Simulation summary

LiB12 (I-42m) by r2SCAN => formation energy per atom 0.0 eV per atom
Ag3 Br1 Ru4 S1 Te8 (#4) by r²SCAN+rVV10 => formation energy per atom -0.3 eV per atom
Al3 N1 O6 Sm2 (#113) by r2SCAN => formation energy per atom -3.2 eV per atom
Al1 C6 N20 Na1 Si8 (#3) by PBE0 => formation energy per atom -0.7 eV per atom
Ge1 Sb1 Ta6 (#200) by r2SCAN => formation energy per atom -0.2 eV per atom
copper titanate (#2) by HSEsol => formation energy per atom -2.2 eV per atom
Ga2 In6 S7 Se1 (#160) by r²SCAN+rVV10 => formation energy per atom -0.7 eV per atom
Pt9 Sn1 Ti2 (#123) by PBEsol => formation energy per atom -0.7 eV per atom